DFT results

formula, symmetry, functional, remark, ΔE_mix vs. F4̄3m ZnS and F4̄3m MgS [meV atom⁻¹]
MgZnS₂, "P4̄m2, no. 115", TPSS, doubtful: it includes the strain energy of another functional's geometry, 11.72